DFT results

1. LuGaH4F2 in I4/mmm: r²SCAN atomic volume 14.4 Å³ per atom